Calculated properties

With LDA, we obtain for GaS 4-layer slab, AbbA/BccB/CbbC/AccA stacking (sites lettered from the bottom, anions in capitals) (remark: not checked against measurements; the LDA lacks long-range dispersion) an areal binding energy per interlayer interface of 8.46 meV/Å².

Calculations on an O atom (bonded to 3 Ga; 3.65 Å from the defect) at an O vacancy holding two H (charge +2; as one H on metal and a hydroxyl; the missing O was bonded to 3 Ga; nearest metals Ga at 1.9 Å, Ga at 2.0 Å, Ga at 2.1 Å, Zn at 3.0 Å and Ga at 3.1 Å) in amorphous gallium-zinc oxide (5:1 Ga:Zn) with LAK on r²SCAN geometries (remark: such values missed their lab check; a learned potential made the glass) yield a NQCC C_Q for ¹⁷O of 5.16 MHz.

With rev-vdW-DF2, we obtain for Hf(CH3O)(MeCp)2(CH3)(NH3) adsorbed on Hf/N-terminated HfN(100) a longest C-C bond length in the adsorbate of 1.50 angstrom, a maximum Hf–H bond distance in the adsorbate of 2.17 angstrom, a maximum C–H bond distance in the adsorbate of 1.18 angstrom, a Hf–O bond length in the adsorbate of 2.15 angstrom, a C–O bond length in the adsorbate of 1.42 angstrom and a Hf–N bond length in the adsorbate of 2.47 angstrom.

Calculations on reacted Ti(OMe)4 (turned into C4H13O5Ti (with OH from the slab, on Si)) on silicon (100) surface (2×1) whose dimers each carry one hydrogen atom and one OH group, with all the groups on the same side of the row (coverage 0.85 per nm²) with r²SCAN on r²SCAN+rVV10 geometries (remark: the surface is metastable, as it has a lower form; other products may be lower) yield an adsorption-induced vacuum level shift ΔE_vac (relative to the surface without adsorbate) of -0.30 eV.

With r²SCAN, we obtain for a Ga atom (bonded to 4 O; 3.78 Å from the defect) at an O vacancy holding one H (charge +1; as H on metal; the missing O was bonded to 1 In and 2 Zn; nearest metals Zn at 1.7 Å, Zn at 1.7 Å, Zn at 2.8 Å, In at 3.0 Å and In at 3.3 Å) in amorphous In-Ga-Zn oxide (In:Ga:Zn = 1:1:4) (remark: such values missed their lab check; a learned potential made the glass; includes a lasting rearrangement of the glass) a C_Q (e²qQ/h) of ⁷¹Ga of 16.8 MHz and an electric-field-gradient (EFG) asymmetry η of 0.47.

With r²SCAN, we obtain for GeTe [R3m] (polar rhombohedral structure, in shear on (11-20) along [-1101], other stresses relaxed) (remark: the structure may change to another form before the highest stress) an interatomic distance of the most elongated Ge-Te neighbor pair at 12.2% applied shear strain of 3.842 angstrom and an interatomic distance of the most elongated Ge-Te neighbor pair at 14% applied shear strain of 3.951 angstrom.

With r²SCAN, we obtain for a Zn atom (bonded to 5 O; 2.84 Å from the defect) at interstitial H (charge +1; as a hydroxyl; nearest metals Ga at 2.5 Å, Zn at 2.6 Å, Zn at 2.8 Å, In at 2.9 Å and In at 2.9 Å) in non-crystalline In–Ga–Zn oxide with [In]:[Ga]:[Zn] = 2:3:1 (remark: not checked against measurements; a learned potential made the glass; without the cell's charged background, about 0.2 eV higher per unit of positive charge; with the core hole its sign may differ) a Zn 1s binding energy shift without final-state effects, relative to the Zn average in the defect-free film of -0.47 eV and an initial-state contribution to the Zn 1s binding energy shift, referenced to the same atom with no defect present of 0.13 eV.

Calculations on the point defect Cr_{Zn} in B4 ZnO (charge +1, spin 3/2, about Cs symmetry, nucleus: Cr with 4 O at 1.88 to 1.92 Å, part of the defect and with the most spin) with PBEsol on HSE06 geometries (remark: not checked against measurements) yield an eQV_zz/h at the ⁵³Cr nucleus of -20.7 MHz.

Calculations on polar orthorhombic (Pca21) Hf0.25Zr0.75O2 with Ga on 6.25% of the cation sites and compensating vacancies on 1.56% of the O sites (stress-free, one quasi-random Zr23Hf7Ga2O63 cell) with HSE06 yield a mean static relative permittivity at constant strain of 26.1, an ε_aa(0) at fixed strain, a being the long axis of 20.4, a static dielectric constant along b at fixed strain of 26.7 and a static k value along the polar c axis at fixed strain of 31.1.

With DLPNO-CCSD(T)/CBS//B3LYP-D4 plus ωB97M-V/SMD solvation, we obtain for Si–O bond scission of Si(CH3)2–O by aqueous OH⁻ in cyclic Si(CH3)2O(SiH2O) (cluster model for a low-dielectric-constant organosilicate) (3 further explicit waters, etchant at 1 mol/L, direct path with no adduct) (remark: this method missed its lab check; the change with temperature is unreliable) a log10 of the reaction rate per bond in 1/s from the Eyring equation at 80 °C with 1 M etchant of 5.5.

Calculations on iron diffusing by the vacancy mechanism in hexagonal NbN [P-6m2] (on N's site, paired with a vacancy of N) with optB86b-vdW on r²SCAN geometries (remark: not checked against measurements) yield a solute–vacancy binding energy (positive = attractive) of 1.98 eV.

Calculations on the elementary step CH3C(O)CC(CH3)O* → CH3CCC(CH3)O* + O* at the Co/Si-terminated (110) surface of CoSi2 with rev-vdW-DF2 (remark: this method missed its lab check; the surface itself rearranges) yield a reaction barrier measured from the adsorbed reactant of 0.58 eV.

Calculations on the etch step NF3(g) → 3 F (each on 3 Nb) + N (on 3 Nb) (NF3 breaking its N-F bond) on bare Nb(110) (1.23 nm² cell) with r²SCAN+rVV10 (remark: not checked against measurements; no saddle was found) yield a barrier height measured from the initial state of the reaction path of 0.00 eV.

With LAK on r²SCAN geometries, we obtain for an In atom (bonded to 6 O at 2.12 to 2.30 Å) in amorphous In-Ga-Zn oxide (In:Ga:Zn = 3:2:1) (defect-free, quenched sample 7) (remark: such values missed their lab check, which had only other elements; a learned potential made the glass) a ¹¹⁵In NMR quadrupolar coupling parameter C_Q of 167 MHz.

With r²SCAN+rVV10, we obtain for a freestanding (111)-oriented cubic fluorite CeO2 (Fm-3m) film 6 cation layers thick (1×2 cell, bare, doped with 2 La for Ce and 1 O vacancy per 102 Å² cell, dopants in the outermost cation layer) (remark: not checked against measurements) a solution energy (taking up hexagonal La2O3 and giving off fluorite CeO2) of -0.290 eV per La and a change in vacuum-level discontinuity on dopant incorporation (surface near the dopants minus remote surface) of -0.20 eV.

With harmonic transition-state theory on r²SCAN+rVV10//rev-vdW-DF2, we obtain for H transfer to the surface (SiH3Cl* → SiH2Cl* + H*) on the Si-terminated TaSi2(10-12) slab with a preadsorbed Br layer of 7.9 atoms nm⁻² (1.53 nm² cell) (remark: the same calculation in rev-vdW-DF2 missed its lab check on clean surfaces' barriers; the layer has a lower arrangement that the search missed; the surface itself rearranges; may include a further rebuilding of the surface) a log10 γ (reaction probability per gas-phase collision with the surface, no blocking by the layer, 300 °C) of -11.6.